First-principles data

We ran r2SCAN, static, by perturbation theory on LiAlSnF6 (R3m) and found that its powder's static d is 0.52 pm/V and its static d for like polarisations in the best direction is 0.79 pm/V.
We ran r2SCAN, static, by perturbation theory on beta-ScO(OH) and found that its powder's static d is 3.26 pm/V and its static d for like polarisations in the best direction is 5.14 pm/V.
We ran r2SCAN, static, by perturbation theory on KAu(IO₃)₄ (P1, no. 1) and found that its powder's static d is 8.65 pm/V and its static d for like polarisations in the best direction is 17.27 pm/V.
When VO₂F (Cc, no. 9) is calculated with r2SCAN, static, by perturbation theory, the powder's static d is 25.16 pm/V and the static d for like polarisations in the best direction is 49.91 pm/V.